First-principles data

DFT (r2SCAN) gives the (001) face of orthorhombic RhGe (6.5 Å film) (remark: doubtful: it includes the strain energy of another functional's geometry) an E_surf of 1.60 J/m^2.

DFT (LDA) gives the (010) face of orthorhombic Cd2SnO4 (14.9 Å film) (remark: doubtful: it includes the strain energy of another functional's geometry) an E_surf of 1.18 J/m^2.

PBE+D3(BJ) predicts that the (110) surface of alpha-CsCl in Pm-3m (5.7 Å film) (remark: doubtful: it includes the strain energy of another functional's geometry) has an E_surf of 0.24 J/m^2.

CHGNet 0.3.0+D3(BJ) (machine-learned potential) predicts that the (0001) face of rhombohedral In2O3 (9.8 Å film) has an E_surf of 1.07 J/m^2.

DFT (PBEsol) gives the (110) face of AgCu2Al3 in P2/m (9.5 Å film) an E_surf of 0.87 J/m^2.

DFT (PBEsol) gives the (001) surface of rock-salt CsBr in Fm-3m (7.2 Å film) an E_surf of 0.09 J/m^2.

DFT (PBEsol) gives the (11-20) face of B2NP in P3m1 (8.7 Å film) (remark: doubtful: it includes the strain energy of another functional's geometry) an E_surf of 0.07 J/m^2.

MACE-MPA-0+D3(BJ) (machine-learned potential) predicts that the (0001) face of Mg2Pt3O8 in R-3m (4.8 Å film) has an E_surf of 1.08 J/m^2.